Simulation summary

We ran optB88-vdW on a neutral K(Cs) center in PdK₂CsF₅ (#127) (36-atom cell) and found that its calculated energy gap between occupied and unoccupied states is 2.127 eV.
When V substituting for Hf in HfTe5 (Cmcm) (1 in 6) is calculated with HSE06 (remark: doubtful: the moment doesn't fit the electron count, so bands are partly filled on this k-mesh), the calculated energy gap between occupied and unoccupied states is 0.000 eV, the M_tot per cell is 1.25 μ_B and the largest atomic spin magnetic moment is 2.010 μ_B.